Q: What does r2SCAN meta-GGA give for Rb2Na3TlO4 (space group P21/m) (remark: the crystal is unstable)?
A: The energy required to liberate one O<sub>2</sub> molecule is 3.92 eV per molecule.

Q: What does r2SCAN meta-GGA give for TlRb<sub>5</sub>O<sub>4</sub> (space group P-1) (remark: the crystal is unstable)?
A: The energy required to liberate one O<sub>2</sub> molecule is 4.36 eV per molecule.

Task: estimate the r2SCAN+U result for Fe<sub>2</sub>Li<sub>3</sub>Na<sub>5</sub>O<sub>10</sub> (space group P-1) (remark: the crystal is unstable).
Answer: energy required to liberate one O<sub>2</sub> molecule -0.67 eV per molecule

Q: What does r2SCAN meta-GGA give for NiLaSrO<sub>4</sub> (space group Cmmm)?
A: The energy required to liberate one O<sub>2</sub> molecule is 3.84 eV per molecule and the weight fraction released as O<sub>2</sub> in the first step is 1.6 %.

Task: estimate the r2SCAN meta-GGA result for Li5OsO6 (space group C2/m).
Answer: energy required to liberate one O<sub>2</sub> molecule 4.04 eV per molecule and weight fraction released as O<sub>2</sub> in the first step 8.5 %